Computed values

Q: What does DD-PBE0 on HSE06 geometries give for Ge on N's site in wurtzite GaN (P63mc) (charge 0, spin 1/2, about C1 symmetry, nucleus: Ga with 4 N at 1.93 to 1.95 Å, 5.0 Å from the atom with the most spin)?
A: The quadrupole coupling eQVzz/h of ⁶⁹Ga is -6.96 MHz and the net spin on the atom (in its Voronoi cell) is 0.007 electrons.